monoclinic CoPdNi₃ in Cm, no. 8 was studied in PET-OMat-S (machine-learned potential), where its shear modulus (Hill average) equals 80.27 GPa, its Young's modulus (Hill average) equals 210.4 GPa, its Poisson's ratio (Hill average) equals 0.311, its longitudinal speed of sound in a polycrystal equals 5.510 km/s, its transverse speed of sound in a polycrystal equals 2.888 km/s and its elastic Debye temperature equals 422.6 K. orthorhombic Cr₆FeCoB₄ in Amm2, no. 38 was studied in MACE-MPA-0 (machine-learned potential), where its shear modulus (Hill average) equals 151.6 GPa, its Young's modulus (Hill average) equals 370.8 GPa, its highest zone-centre vibration of the computed cell equals 515.1 cm⁻¹, its energy of mixing from Cr3FeB2 and Cr3CoB2 in the Fmm2 structure equals 0.543 meV/atom, its Poisson's ratio (Hill average) equals 0.223 and its longitudinal speed of sound in a polycrystal equals 7.731 km/s. monoclinic Nb₂RuTe₄ in C2/m, no. 12 was studied in SevenNet-l3i5 (machine-learned potential), where its shear modulus (Hill average) equals 29.70 GPa, its Young's modulus (Hill average) equals 79.25 GPa, its Poisson's ratio (Hill average) equals 0.334, its longitudinal speed of sound in a polycrystal equals 3.848 km/s, its transverse speed of sound in a polycrystal equals 1.921 km/s and its elastic Debye temperature equals 224.0 K. Within SevenNet-0 (machine-learned potential), orthorhombic Cu₂SiO₃ in Cmc2₁, no. 36 is found to have a shear modulus (Hill average) of 20.76 GPa, a Young's modulus (Hill average) of 55.25 GPa, a Poisson's ratio (Hill average) of 0.331, a longitudinal speed of sound in a polycrystal of 4.328 km/s, a transverse speed of sound in a polycrystal of 2.178 km/s and an elastic Debye temperature of 310.5 K.